Computed values

1. Y6CoBi2 (Imm2): DFT (r2SCAN) bulk modulus K 57 GPa